Simulation summary

monoclinic HfO2, Al–S defect pair (AlHf–SO), charge 0, spin 1/2, on the O site with 3 Hf at a mean 2.08 Å, about C1 symmetry, nucleus: O with 1 Al at 2.09 Å, 2 Hf at 2.10 to 2.11 Å and 1 S at 2.28 Å, 2.28 Å from the atom with the most spin | HSE06 (remark: this charge is never the stable one) | principal ¹⁷O hyperfine value (smallest in size): -18.7 MHz | principal ¹⁷O hyperfine value (middle in size): -19.5 MHz | principal ¹⁷O hyperfine value (largest in size): -189 MHz | core-polarization part of the isotropic ¹⁷O hyperfine coupling: 48.8 MHz